Compound, Space group, Case, Method, Remark, Result
antifluorite Rb2S, Fm-3m, "I substituting for S, 6.25% I", DFT-LDA, "doubtful: the moment doesn't fit the electron count, so bands are partly filled on this k-mesh", total magnetic moment per cell 0.669 μB; max. atomic spin moment ms 0.031 μB
WMoSSe3, P3m1, "vanadium replacing Mo, 1 in 4", PBE+D3(BJ), "doubtful: the moment doesn't fit the electron count, so bands are partly filled on this k-mesh", total magnetic moment per cell 0.691 μB; max. atomic spin moment ms 0.267 μB
InScGaAlO6, R3, "Pb replacing In (PbIn), 1 in 4", DFT (PBEsol), -, total magnetic moment per cell 0.924 μB; max. atomic spin moment ms 0.213 μB
Bi2Sb2S3Te3, -, "Hf substituting for Sb (site 1 of 2) in a sheet, 1 in 4", DFT (PBE), doubtful, total magnetic moment per cell 0.311 μB; max. atomic spin moment ms 0.023 μB
BaSrHfTiO6, I-4, "Ta replacing Ti (TaTi), 1 in 4", PBE+U, "doubtful: the moment doesn't fit the electron count, so bands are partly filled on this k-mesh", total magnetic moment per cell 0.563 μB; max. atomic spin moment ms 0.134 μB
InGa2AlO6, R3, "Cd replacing Al (CdAl), 1 in 4", DFT-LDA, -, total magnetic moment per cell 1 μB; max. atomic spin moment ms 0.151 μB
RbTlO, P4/nmm, "P replacing O (PO), 1 in 8", PBE+D4, doubtful, total magnetic moment per cell 1 μB
fluorite CaF2, -, "neutral F vacancy defect (VF), 24-atom cell", PW91, -, total magnetic moment per cell 1 μB; max. atomic spin moment ms 0.038 μB
HfTiCl8, P2, "vanadium replacing Ti, 1 in 4", DFT-LDA, -, total magnetic moment per cell 1 μB; max. atomic spin moment ms 1.035 μB
CrGaO3, R3c, "Ge replacing Ga (GeGa), 12.5% Ge", LAK, -, total magnetic moment per cell 25 μB; max. atomic spin moment ms 3.072 μB
CdZnSeTe, R3m, "neutral Cd vacancy, 28-atom cell", DFT (PBEsol), doubtful, total magnetic moment per cell 0.004 μB
CsKMnH6, F-43m, "neutral Cs vacancy defect (VCs), 36-atom cell", DFT (PBEsol), -, total magnetic moment per cell 13 μB; max. atomic spin moment ms 3.047 μB
Cd2Zn2SiGeS8, C2/m, "Sb replacing Ge (SbGe), 1 in 4", DFT (PBEsol), "doubtful: the moment doesn't fit the electron count, so bands are partly filled on this k-mesh", total magnetic moment per cell 0.750 μB; max. atomic spin moment ms 0.121 μB
gamma-Ge3N4, Fd-3m, "In replacing Ge (InGe) (4-fold site), 16.7% In", DFT (PBE), -, total magnetic moment per cell 0.993 μB; max. atomic spin moment ms 0.130 μB
NaBH8O7, P-1, "neutral H vacancy (site 2 of 8), 34-atom cell", PBE+D3(BJ), -, total magnetic moment per cell 1.001 μB; max. atomic spin moment ms 0.455 μB
Al3GaO6, Cm, "Cd replacing Al (CdAl) (site 3 of 3), 1 in 12", DFT (PBE), -, total magnetic moment per cell 1 μB; max. atomic spin moment ms 0.231 μB